## TlSn2Cl5 [I4/mcm]
r2SCAN+rVV10 results
mean on site force constant (Tl): 21 N/m
mean on site force constant (Sn): 70 N/m
mean on site force constant (Cl): 46 N/m

## Ag6IrF12 [R-3]
r2SCAN results
mean on site force constant (Ag): 97 N/m
mean on site force constant (Ir): 794 N/m
mean on site force constant (F): 84 N/m

## YMg2Cr3S8 [R-3m]
r2SCAN results
mean on site force constant (Y): 164 N/m
mean on site force constant (Mg): 103 N/m
mean on site force constant (Cr): 172 N/m
mean on site force constant (S): 137 N/m

## LaNiBi [F-43m]
r2SCAN results
mean on site force constant (La): 122 N/m
mean on site force constant (Ni): 37 N/m
mean on site force constant (Bi): 109 N/m

## tetragonal silicon disulfide [I-42d]
r2SCAN results
mean on site force constant (Si): 303 N/m
mean on site force constant (S): 178 N/m

## lead(IV) sulfide [I4/mcm]
r2SCAN results
mean on site force constant (Pb): 41 N/m
mean on site force constant (S): 111 N/m

## Ba2GaMoO6 [I4/mmm]
r2SCAN+U results
mean on site force constant (Ba): 135 N/m
mean on site force constant (Ga): 196 N/m
mean on site force constant (Mo): 466 N/m
mean on site force constant (O): 164 N/m

## CaInF5 [C2/c]
r2SCAN results
mean on site force constant (Ca): 137 N/m
mean on site force constant (In): 371 N/m
mean on site force constant (F): 109 N/m

## MgSiTeO6 [P-31c]
r2SCAN results
mean on site force constant (Mg): 113 N/m
mean on site force constant (Si): 483 N/m
mean on site force constant (Te): 846 N/m
mean on site force constant (O): 297 N/m

## Ca10(PO4)6Te [P-3]
r2SCAN results
mean on site force constant (Ca): 118 N/m
mean on site force constant (P): 1010 N/m
mean on site force constant (O): 323 N/m
mean on site force constant (Te): 109 N/m

## In6TeO12 [R-3]
r2SCAN results
mean on site force constant (In): 253 N/m
mean on site force constant (Te): 694 N/m
mean on site force constant (O): 209 N/m

## Nd3Te4 [I-43d]
r2SCAN+rVV10 results
mean on site force constant (Nd): 64 N/m
mean on site force constant (Te): 83 N/m

## DyCo2B2 [I4/mmm]
r2SCAN results
mean on site force constant (Dy): 128 N/m
mean on site force constant (Co): 301 N/m
mean on site force constant (B): 187 N/m

## hexagonal cerium phosphate
r2SCAN+U results
mean on site force constant (Ce): 195 N/m
mean on site force constant (P): 1015 N/m
mean on site force constant (O): 326 N/m

## BaCu2Ga [R-3m]
r2SCAN results
mean on site force constant (Ba): 43 N/m
mean on site force constant (Cu): 81 N/m
mean on site force constant (Ga): 98 N/m

## titanium dioxide-II
r2SCAN results
mean on site force constant (Ti): 315 N/m
mean on site force constant (O): 210 N/m

## alpha-bismuth triborate
r2SCAN results
mean on site force constant (Bi): 242 N/m
mean on site force constant (B): 600 N/m
mean on site force constant (O): 404 N/m

## gallium(III) telluride [Cc]
r2SCAN+rVV10 results
mean on site force constant (Ga): 124 N/m
mean on site force constant (Te): 107 N/m

## yttrium oxycyanamide [P6_3/mmc]
r2SCAN results
mean on site force constant (Y): 243 N/m
mean on site force constant (C): 870 N/m
mean on site force constant (O): 194 N/m
mean on site force constant (N): 489 N/m

## Ag2CdO4 [I4_1/amd]
r2SCAN results
mean on site force constant (Ag): 386 N/m
mean on site force constant (Cd): 127 N/m
mean on site force constant (O): 187 N/m

## Sc3S2 [R-3m]
r2SCAN results
mean on site force constant (Sc): 102 N/m
mean on site force constant (S): 158 N/m

## KNdGeS4 [P21]
r2SCAN+rVV10 results
mean on site force constant (K): 25 N/m
mean on site force constant (Nd): 126 N/m
mean on site force constant (Ge): 284 N/m
mean on site force constant (S): 125 N/m

## Ba3Ta2O7 [I4/mmm]
r2SCAN results
mean on site force constant (Ba): 97 N/m
mean on site force constant (Ta): 404 N/m
mean on site force constant (O): 159 N/m

## RbSeF5 [Pnma]
r2SCAN results
mean on site force constant (Rb): 32 N/m
mean on site force constant (Se): 508 N/m
mean on site force constant (F): 123 N/m

## ThWO4(TeO3) [P2_1/c]
r2SCAN results
mean on site force constant (Th): 244 N/m
mean on site force constant (W): 815 N/m
mean on site force constant (Te): 427 N/m
mean on site force constant (O): 236 N/m

## KSbO3-type Bi3Ru3O11
r2SCAN results
mean on site force constant (Bi): 141 N/m
mean on site force constant (Ru): 483 N/m
mean on site force constant (O): 192 N/m

## BaIn2Te2S2 [Cccm]
r2SCAN+rVV10 results
mean on site force constant (Ba): 55 N/m
mean on site force constant (In): 137 N/m
mean on site force constant (Te): 97 N/m
mean on site force constant (S): 97 N/m

## Cu2In2TeS3 [C2]
r2SCAN results
mean on site force constant (Cu): 55 N/m
mean on site force constant (In): 137 N/m
mean on site force constant (Te): 133 N/m
mean on site force constant (S): 131 N/m

## DyAsSe [Pnma]
r2SCAN results
mean on site force constant (Dy): 124 N/m
mean on site force constant (As): 100 N/m
mean on site force constant (Se): 117 N/m

## TiNiSi-type MnCoGe
r2SCAN results
mean on site force constant (Mn): 104 N/m
mean on site force constant (Co): 185 N/m
mean on site force constant (Ge): 213 N/m

## ZrSnO4 [Cmmm]
r2SCAN results
mean on site force constant (Zr): 341 N/m
mean on site force constant (Sn): 393 N/m
mean on site force constant (O): 213 N/m

## magnesium scandium sulfide [Fd-3m]
r2SCAN results
mean on site force constant (Mg): 99 N/m
mean on site force constant (Sc): 138 N/m
mean on site force constant (S): 121 N/m